Computed values

| formula | functional | remark | result |
|---|---|---|---|
| amorphous Si65Y24Al11 oxide | DFT-r2SCAN | a learned potential made the glass | static dielectric constant 6.98 |
| amorphous S-Si (23 at.% Si, balance S) | r²SCAN with HSE06's shift | a learned potential made the glass | refractive index at 1550 nm 1.853 |
| amorphous S-Se-Si (34 at.% Se and 15 at.% Si, balance S) | DFT-r2SCAN | a learned potential made the glass | static dielectric constant 5.21 |
| amorphous tin indium zinc tungsten oxide (In/(Sn+In+Zn+W) = 0.32, Zn/(Sn+In+Zn+W) = 0.24, W/(Sn+In+Zn+W) = 0.08) | r²SCAN+rVV10 | a learned potential made the glass | density 6.642 g/cm³; Young's modulus 105 GPa; mean coordination of the cations 5.47; mean bond length 2.068 Å; formation energy -1.80 eV/atom |
| amorphous Co-Zr (16 at.% Zr, balance Co) | DFT-r2SCAN | a learned potential made the glass | density 8.427 g/cm³; mean coordination 12.5; mean bond length 2.615 Å; formation energy -0.0188 eV/atom |
| amorphous In44Zn31Sn25 oxide | r²SCAN with HSE06's shift | a learned potential made the glass | refractive index at 633 nm 2.103 |
| amorphous Zn56Hf24Zr11In9 oxide | r²SCAN+rVV10 | a learned potential made the glass | density 6.715 g/cm³; Young's modulus 104 GPa; mean coordination of the cations 5.00; mean bond length 2.049 Å; formation energy -2.49 eV/atom |
| amorphous Ge-Se-Si (38 at.% Se and 23 at.% Si, balance Ge) | DFT-r2SCAN | a learned potential made the glass | static dielectric constant 15.0 |
| amorphous Te-Ge-Sb (35 at.% Ge and 16 at.% Sb, balance Te) | r²SCAN with HSE06's shift | a learned potential made the glass; this method failed a lab check: Tauc gap, between like materials | computed Tauc gap 0.348 eV |
| amorphous tantalum lanthanum hafnium oxide (La/(Ta+La+Hf) = 0.25, Hf/(Ta+La+Hf) = 0.18) | r²SCAN with HSE06's shift | a learned potential made the glass | computed Tauc gap 4.96 eV; refractive index at 633 nm 2.073 |
| amorphous Ge-Te-As (32 at.% Te and 20 at.% As, balance Ge) | r²SCAN with HSE06's shift | a learned potential made the glass; this method failed a lab check: Tauc gap, between like materials | computed Tauc gap 0.358 eV |
| amorphous La65Zr27Hf8 oxide | r²SCAN+rVV10 | a learned potential made the glass | density 6.233 g/cm³; Young's modulus 89.5 GPa; mean coordination of the cations 6.43; mean bond length 2.358 Å; formation energy -3.71 eV/atom |
| amorphous indium tin germanium zinc oxide (Sn/(In+Sn+Ge+Zn) = 0.29, Ge/(In+Sn+Ge+Zn) = 0.19, Zn/(In+Sn+Ge+Zn) = 0.12) | DFT-r2SCAN | a learned potential made the glass | static dielectric constant 13.2 |
| amorphous titanium magnesium oxide (Mg/(Ti+Mg) = 0.38) | r²SCAN+rVV10 | a learned potential made the glass | density 3.714 g/cm³; Young's modulus 128 GPa; mean coordination of the cations 5.55; mean bond length 1.983 Å; formation energy -3.22 eV/atom |
| amorphous Zn31Mg30In29Ga10 oxide | r²SCAN with HSE06's shift | a learned potential made the glass | refractive index at 633 nm 1.982 |
| amorphous Si33La28Al22Sr17 oxide | r²SCAN+rVV10 | a learned potential made the glass | density 4.093 g/cm³; Young's modulus 74.2 GPa; mean coordination of the cations 5.28; mean bond length 2.170 Å; formation energy -3.35 eV/atom |
| amorphous SiBaZrON (21.7 at.% Si, 12 at.% Ba, 5 at.% Zr, 52.7 at.% O and 8.6 at.% N) | r²SCAN+rVV10 | a learned potential made the glass | density 3.952 g/cm³; Young's modulus 69.1 GPa; mean coordination of the cations 5.31; mean bond length 2.240 Å; formation energy -2.93 eV/atom |
| amorphous S-Ge-Se (19 at.% Ge and 18 at.% Se, balance S) | r²SCAN with HSE06's shift | a learned potential made the glass; this method failed a lab check: Tauc gap, between like materials | computed Tauc gap 2.24 eV |
| amorphous silicon magnesium yttrium boron oxide (Mg/(Si+Mg+Y+B) = 0.3, Y/(Si+Mg+Y+B) = 0.06, B/(Si+Mg+Y+B) = 0.05) | r²SCAN+rVV10 | a learned potential made the glass | density 2.777 g/cm³; Young's modulus 79.3 GPa; mean coordination of the cations 4.34; mean bond length 1.810 Å; formation energy -3.00 eV/atom |
| amorphous Ge-Se-As (35 at.% Se and 30 at.% As, balance Ge) | r²SCAN+rVV10 | a learned potential made the glass | density 4.696 g/cm³; Young's modulus 30.5 GPa; mean coordination 2.99; mean bond length 2.450 Å; formation energy -0.0493 eV/atom |
| amorphous tantalum silicon zirconium hafnium oxide (Si/(Ta+Si+Zr+Hf) = 0.24, Zr/(Ta+Si+Zr+Hf) = 0.12, Hf/(Ta+Si+Zr+Hf) = 0.1) | r²SCAN+rVV10 | a learned potential made the glass | density 6.225 g/cm³; Young's modulus 94.5 GPa; mean coordination of the cations 5.27; mean bond length 1.929 Å; formation energy -3.13 eV/atom |
| amorphous hafnium scandium oxide (Sc/(Hf+Sc) = 0.47) | r²SCAN+rVV10 | a learned potential made the glass | density 7.028 g/cm³; Young's modulus 149 GPa; mean coordination of the cations 6.16; mean bond length 2.106 Å; formation energy -3.77 eV/atom |
| amorphous silicon magnesium oxide (Si0.89Mg0.11O1.89) | r²SCAN with HSE06's shift | a learned potential made the glass | computed Tauc gap 7.10 eV; refractive index at 633 nm 1.485 |
| amorphous Hf-La-Zr-O-N (cation ratio Hf:La:Zr = 54:26:20, N/(N+O) = 0.41) | r²SCAN+rVV10 | a learned potential made the glass | density 7.915 g/cm³; Young's modulus 124 GPa; mean coordination of the cations 5.90; mean bond length 2.240 Å; formation energy -2.85 eV/atom |
| amorphous La61Si20Hf14Ta5 oxide | r²SCAN+rVV10 | a learned potential made the glass | density 6.205 g/cm³; Young's modulus 89.2 GPa; mean coordination of the cations 6.22; mean bond length 2.304 Å; formation energy -3.60 eV/atom |
| amorphous GeSe3 | r²SCAN+rVV10 | a learned potential made the glass | density 4.180 g/cm³; Young's modulus 14.7 GPa; mean coordination 2.50; mean bond length 2.375 Å; formation energy -0.138 eV/atom |
| amorphous ZrAlHfYON (19.1 at.% Zr, 12.6 at.% Al, 4.5 at.% Hf, 4.5 at.% Y, 32.7 at.% O and 26.7 at.% N) | r²SCAN with HSE06's shift | a learned potential made the glass | computed Tauc gap 3.41 eV; refractive index at 633 nm 2.335 |
| amorphous hafnium titanium strontium oxide (Ti/(Hf+Ti+Sr) = 0.34, Sr/(Hf+Ti+Sr) = 0.08) | r²SCAN+rVV10 | a learned potential made the glass | density 7.214 g/cm³; Young's modulus 123 GPa; mean coordination of the cations 6.17; mean bond length 2.102 Å; formation energy -3.57 eV/atom |
| amorphous indium germanium oxide (Ge/(In+Ge) = 0.06) | r²SCAN+rVV10 | a learned potential made the glass | density 6.810 g/cm³; Young's modulus 106 GPa; mean coordination of the cations 5.60; mean bond length 2.146 Å; formation energy -1.78 eV/atom |
| amorphous AlHfZrON (16.4 at.% Al, 11.1 at.% Hf, 10.7 at.% Zr, 48.8 at.% O and 13 at.% N) | DFT-r2SCAN | a learned potential made the glass | static dielectric constant 18.7 |
| amorphous Zr4Ti | DFT-r2SCAN | a learned potential made the glass | density 6.199 g/cm³; mean coordination 12.2; mean bond length 3.150 Å; formation energy 0.135 eV/atom |
| amorphous Ge44Sb6Te29Se21 | r²SCAN with HSE06's shift | a learned potential made the glass; this method failed a lab check: Tauc gap, between like materials | computed Tauc gap 0.583 eV |